Computed values

bilayer of GaSe-type Ga2SeTe (Te-Ga-Ga-Se from the bottom) on SnSe2 midway between AbC AccA and AbC BaaB stacking, registry given bottom first, anions in caps, strained to a shared lattice constant a by r2SCAN+rVV10 (remark: not checked against measurements; rough, as the gap is nearly or fully closed) -> energy relative to AbC AccA stacking 23.51 meV per unit cell, distance from the top atomic plane of the lower layer to the bottom atomic plane of the upper layer 3.480 angstrom, out-of-plane potential difference (top minus bottom, in vacuum) -128.4 mV